At the RPBE//rev-vdW-DF2 level, the reaction CH3CH2OH* → CH3CH2O* + H* on Ru(0001) precovered with 5.9 CH3 per nm² (1.02 nm² cell) shows a reverse Ea relative to isolated adsorbed products of 1.38 eV. At the PBEsol level, Hf grain-boundary diffusion in the Σ = 11 (113)[11̄0] symmetric tilt GB of FCC Ir (remark: the same calculation in r2SCAN missed its lab check) shows a vacancy-mediated migration barrier of substitutional Hf on Ir sites along [11̄0], as an Hf–vacancy pair of 2.14 eV and a vacancy-mediated migration barrier of substitutional Hf on Ir sites along [332̄], as an Hf–vacancy pair of 3.16 eV. According to r²SCAN+rVV10, a Pca2_1 Hf₀.₅Zr₀.₅O₂ (101) slab in vacuum (8 cation layers) (polar axis c, Hf and Zr in alternate planes, with 3 H2O taken up on each face per 37 Å² cell) (remark: not checked against measurements; includes the effect of the field from its faces' net charge; it may have no barrier to the lower form; only metastable) has a surface excess energy per unit area relative to the parent crystal and gaseous H₂O at 0 K, averaged over both sides of 0.061 J/m^2, a formation energy relative to monoclinic P21/c bulk and gas-phase H₂O at 0 K of 56.1 meV per cation and a ΔE above the lowest-energy configuration found for the same film of 88 meV per cation. At the rev-vdW-DF2 with spin-orbit coupling level, GaSe 4-layer slab, AbbA/BccB/CaaC/BccB stacking (sites lettered from the bottom, anions in capitals) (remark: not checked against measurements) shows a valence band edge Ev relative to the upper vacuum level (at fractional position 0.11 along the line from Γ to K) of -5.397 eV, a layer-projected weight of the valence band maximum (VBM) on layer 1 from the bottom of 14 %, a layer-projected weight of the valence band maximum (VBM) on layer 2 from the bottom of 34 %, a layer-projected weight of the valence band maximum (VBM) on layer 3 from the bottom of 36 %, a layer-projected weight of the valence band maximum (VBM) on layer 4 from the bottom of 16 % and an E_CBM at Γ w.r.t. the vacuum above the top surface of -4.399 eV. According to r²SCAN+rVV10, the reaction I(g) → I(surface) on initially bare TiN(100), after adsorbing 11.2 I per nm² (0.71 nm² cell) (remark: not checked against measurements; a rebuilt layer, which a real surface needn't reach) has a mean ΔE_rxn from zero up to this coverage of -2.07 eV. According to r2SCAN, an O atom (bonded to 2 Ga and 1 Zn; 3.00 Å from the defect) (the lower in shift of 2 such) at an O vacancy holding one H (charge +1; as H on metal; the missing O was bonded to 1 In, 2 Ga and 1 Zn; nearest metals Ga at 1.8 Å, In at 2.3 Å, Ga at 2.8 Å, Zn at 2.9 Å and Zn at 3.2 Å) in amorphous mixed oxide of indium, gallium and zinc in the atomic proportions 1:4:1 (remark: not checked against measurements; a learned potential made the glass; without the cell's charged background, about 0.2 eV higher per unit of positive charge; with the core hole its sign may differ) has an O 1s binding energy shift without final-state effects, relative to the O average in the defect-free film of -0.18 eV and an O 1s binding energy shift in the initial-state approximation, relative to the same atom without the defect of 0.22 eV. At the r²SCAN on HSE06 geometries level, a fluorine dopant on a carbon site adjacent to a vanadium dopant on a silicon site in 4H-SiC (4H polytype, charge +2, spin 1, on the hexagonal site of C and the quasi-cubic site of Si, about C1 symmetry, nucleus: F with 1 Si at 1.86 Å and 1 V at 2.06 Å, part of the defect, 2.06 Å from the atom with the most spin) shows a Voronoi atomic spin population ρ of 0.053 electrons. At the TASK level, an O vacancy with 2 N in place of 2 O beside it near the interface of orthorhombic Hf0.5Zr0.5O2(100) on amorphous SiO2 (0.3 Å into the orthorhombic Hf0.5Zr0.5O2 from interface 1) (remark: one site in one model; one charge is only metastable; the defect moves or rebonds away from this site; includes a wider rearrangement of the stack; the same calculation in HSE06 missed its lab check) shows a Fermi energy, from the orthorhombic Hf₀.₅Zr₀.₅O₂ VBM, at which charge states 0 and -1 are equally stable of 5.88 eV. At the r²SCAN on r²SCAN+rVV10 geometries level, intact adsorbed SiMe3Cl on pristine β-Si₃N₄(101̄0) (coverage 0.76 per nm²) (remark: at best metastable, as a reacted form is lower) shows a ΔE_vac (adsorbate-covered minus adsorbate-free surface) of -1.41 eV. At the HSE06 level, the (Be(Ga)–Ca(Ga)) defect complex in GaN (net spin 1 μB at charge -1 and 0 μB at charge -2) (remark: the pair isn't bound at some charges) shows a (−/2−) level relative to the valence band maximum of 1.41 eV and a (−/2−) level's depth below the conduction band minimum of 1.81 eV. According to harmonic transition-state theory on r²SCAN+rVV10//rev-vdW-DF2, SiH₃Cl* → SiH₂Cl* + H* on Co/Si-terminated CoSi(100) with 3.2 Me-amd per nm² (1.56 nm² cell, Me-amd: N,N'-dimethylacetamidinate) (remark: the same calculation in rev-vdW-DF2 missed its lab check on clean surfaces' barriers; the surface itself rearranges; the layer rearranges into a higher form than its reference, and a lower one may exist; it may split as it lands; the layer has a lower arrangement that the search missed; the slab's lower magnetic state isn't used) has a log10 of the forward rate coefficient in s⁻¹ at 200 °C of 11.7, a log10 of the forward rate coefficient in s⁻¹ at 300 °C of 12.0 and a log10 of the forward rate coefficient in s⁻¹ at 400 °C of 12.2. At the PBEsol level, the band of the antisymmetric Si-O stretch of O bonded to two Si (one mode per cell) at the reacting site before the step O-SiMe3* + AlCl3 → O-AlCl2* + SiMe3Cl (earlier: SiMe3(NMe2) binds at O-H and loses NMe2 as HNMe2) on hydroxylated α-cristobalite SiO₂(101) (single silanols, 4.9 OH/nm²) (1.6 nm² cell) (remark: not checked against measurements; rough, from few k-points) shows a sum of the two in-plane components of the infrared intensity per cell of 17 km/mol.